First-principles data

[spin-polarised G₀W₀@r²SCAN (with PBEsol+U's spin-orbit coupling added)] FeF₃ (space group P6₃22), start: r²SCAN: r2SCAN+G0W0 band gap with SOC = 5.34 eV, conduction band edge spin splitting (r2SCAN+G0W0 with SOC) = 0.00 eV, energy of the lowest unoccupied d level above the conduction band minimum (G0W0 on r2SCAN, with SOC) = 0.00 eV
[strained cells' levels (r²SCAN, without spin-orbit coupling)] GeSbTe₃ (space group Pc): deformation potential constant for holes = 1.1 eV
[r2SCAN meta-GGA] YZr2N3 (space group P4/mmm), (110) surface: surface formation energy = 1.30 J/m²
[r²SCAN+DMFT at 600 K with a fixed double counting, paramagnetic, with an assumed rate for phonons] CoMn₂B (space group Pnma), double counting: fixed, bands: r2scan, kelvin: 600: electrical resistivity at 600 K from dynamical mean-field theory = 120 μΩ·cm, DFT+DMFT thermopower S(600 K) = 0.0 uV/K
[r2SCAN meta-GGA] NbScPb₂O₆ (space group Pa3̄): ΔEf = -2.50 eV/atom
[r2SCAN meta-GGA] ordered Sn₀.₂Si₀.₈ (space group Cmcm): density ρ = 3.32 g/cm³, energy above the lowest-energy combination of other phases = 71 meV/atom, cohesive energy of the solid = 4.32 eV/atom
[r2SCAN meta-GGA] ZnCu₄S₅ (space group P3m1): smallest principal plasma frequency ħω_p = 1.10 eV, plasma frequency anisotropy ωp,mid/ωp,max along the principal axes = 1, fraction of incident solar radiation absorbed by a flat surface = 61 %, visible light transmittance of a film 200 nm thick = 7 %, plasmonic figure of merit −ε′/ε″ at 555 nm = 0.00, power reflection coefficient at 555 nm = 17 %
[r2SCAN meta-GGA] LiMg5B12 (space group P6/mmm): ΔEf = -0.16 eV/atom
[r2SCAN meta-GGA] Rb3Cu2MgF9 (space group Cmcm): magnetic moment per atom = 0.00 μB per atom
[Boltzmann equation in r²SCAN+rVV10] GaRbO₂ (space group Pbca), temperature: 300: direction-averaged lattice contribution to the thermal conductivity at 300 K from Boltzmann transport theory at the r2SCAN level = 1.29 W/(m K), average frequency-normalised phonon broadening at 300 K from r2SCAN including dispersion interactions = 4.8 %, relative coherence contribution to the lattice thermal conductivity at 300 K (dispersion-corrected r2SCAN) = 49 %
[Boltzmann equation in PET-MAD, on a structure that the potential relaxed and DFT didn't] Ga₂ZnGeN₄ (space group I4̄2m), temperature: 300: relative weight of the Wigner coherence term in κ_lat at 300 K (BTE with an ML interatomic potential) = 0.32 %, 4-phonon scattering normalised by total scattering for heat-transporting modes at 300 K (phonon Boltzmann equation, MLFF) = 3.4 %, phonon mean free path at which the normalized cumulative κL reaches 0.5 (BTE with an MLFF, T = 300 K) = 333.3 nm, κph(300 K) along a from Boltzmann transport with a machine-learned force field = 90.16 W/(m K), b-axis lattice thermal conductivity at 300 K (machine-learned interatomic potential, phonon BTE) = 90.16 W/(m K), MLIP-based BTE lattice thermal conductivity along c at 300 K = 92.06 W/(m K)
[r²SCAN+rVV10, harmonic] MoTa₄In₄Se₁₀ (space group R3m): minimum r2SCAN phonon frequency at cell-doubling zone-boundary points (negative if imaginary) = -63 cm-1, highest q = 0 phonon frequency from the analytic part of the r2SCAN dynamical matrix = 337 cm-1, minimum optical phonon frequency at q = 0 (r2SCAN, imaginary given as negative) = 4 cm-1, ω_max (r2SCAN) = 337 cm-1, largest imaginary phonon frequency from dispersion-corrected r2SCAN (given as negative, 0 if none) = -63 cm-1
[r2SCAN meta-GGA] Nb₄MgLi₂O₈ (space group P2/m), (001)-oriented surface: valence band maximum below the vacuum level = 1.48 eV
[r2SCAN meta-GGA] In₄Pt₂Y₅ (space group Pbam): magnetic moment per atom = 0.00 μB per atom
[r2SCAN meta-GGA] Sn₂Rb₂Te₃ (space group I2₁3): density ρ = 3.78 g/cm³, energy above the lowest-energy combination of other phases = 94 meV/atom, cohesive energy of the solid = 2.78 eV/atom
[r2SCAN meta-GGA] Mo₃HfO₈ (space group P6₃mc): magnetic moment per atom = 0.00 μB per atom